Simulation summary

PW91 gives Ca2ZrTiO6 in P4/mmm (remark: doubtful: it includes the strain energy of another functional's geometry) a formation energy of -3.14 eV/atom.